{"formula": "c-Si", "case": "(111) slab, hydrogen-terminated film, 12.6 Å thick", "xc": "rSCAN", "ionization energy [eV]": 4.94}
{"formula": "L10 NiCu", "xc": "EAM (force field)", "atomic volume [A^3/atom]": 11.6}
{"formula": "NiAs-type CrSb", "case": "(11-20) slab, 5.9 Å thick film", "xc": "DFT (LDA)", "magnetic moment per atom [μB per atom]": 1.52}
{"formula": "In2GaSe2S", "sg": "Cm", "case": "two-dimensional (2D) nanosheet, 1 monolayer", "xc": "PBE+D3(BJ)", "remark": "doubtful", "ionization energy [eV]": 5.91}
{"formula": "CdMgO2", "sg": "R-3m", "case": "(10-10) slab, 3.6 Å thick film", "xc": "DFT (r2SCAN)", "ionization energy [eV]": 4.94}
{"formula": "GaAlO3", "sg": "P1", "case": "neutral gallium vacancy (V_Ga) (6-fold site), periodic cell with 30 atoms", "xc": "r2SCAN+D4", "total magnetic moment per cell [μB]": 3, "maximum atom-resolved spin moment [μB]": 0.535}
{"formula": "Th2SiGe", "sg": "Pmc21", "xc": "DFT (r2SCAN)", "lattice parameter a [Å]": 4.274, "b [Å]": 5.944, "unit-cell parameter c [Å]": 7.918, "volumetric mass density [g/cc]": 9.325, "average nearest-neighbor distance [Å]": 2.937, "shortest interatomic distance d_min [Å]": 2.813}
{"formula": "Ti2Co4AgAl", "sg": "Cmmm", "case": "(100) slab, 15.1 Å thick film", "xc": "DFT-PBEsol", "average nearest-neighbor distance [Å]": 2.449, "slab thickness d between the centres of the outermost atoms [Å]": 14.31, "shortest interatomic distance d_min [Å]": 2.344}
{"formula": "Ga5P4Sb", "sg": "I-4m2", "xc": "DFT (LDA)", "remark": "doubtful: it includes the strain energy of another functional's geometry", "formation energy per atom [eV atom⁻¹]": -0.30}
{"formula": "theta-Al2Cu", "case": "(101) slab, 3.8 Å thick film", "xc": "DFT (LDA)", "D(E) averaged from about 0.2 eV below to about 0.2 eV above EF [states/eV per atom]": 0.503}
{"formula": "HfZrGe2O8", "sg": "I-4", "xc": "SevenNet-0 (machine-learned potential)", "elastic constant C44 [GPa]": 66.28, "highest zone-center phonon frequency of the computed cell [1/cm]": 724.9, "VRH Poisson's ratio": 0.331, "polycrystalline longitudinal sound velocity [km/s]": 6.689, "transverse elastic wave velocity in the polycrystal [km/s]": 3.365, "elastic Debye temperature θD [K]": 510.1}
{"formula": "BaPtSi3", "sg": "I4mm", "case": "calcium atom occupying a barium lattice site (Ca_Ba), 1 in every 5 substituted", "xc": "DFT (LDA)", "D(E) averaged from about 0.4 eV below to about 0.4 eV above EF [states/eV per atom]": 0.323}
{"formula": "CdAs", "sg": "Pbca", "xc": "SevenNet-l3i5+D3(BJ) (machine-learned potential)", "atomic volume [A^3/atom]": 23.7}
{"formula": "C54 TiGe2", "sg": "Fddd", "case": "Ta substituting for Ti, 12.5% Ta", "xc": "DFT (r2SCAN)", "lattice parameter a [Å]": 5.031, "b [Å]": 8.627, "unit-cell parameter c [Å]": 8.758, "avg. dopant–NN distance (10 neighbors) [Å]": 2.796, "change in cell volume per atom [%]": 0.154}
{"formula": "Ta4WC5", "sg": "C2/m", "xc": "DFT (r2SCAN)", "D(E) averaged from about 0.4 eV below to about 0.4 eV above EF [states/eV per atom]": 0.346}
{"formula": "Fe2Ni", "case": "(10-10)-oriented film, ≈10-Å-thick layer, film plane {211} in the underlying cubic frame, outermost Fe exchanged for Ru", "xc": "AM05", "D(E) averaged from about 0.2 eV below to about 0.2 eV above EF [states/eV per atom]": 1.365, "spin polarization ratio near the Fermi energy [%]": -22.14, "maximum atom-resolved spin moment [μB]": 2.560}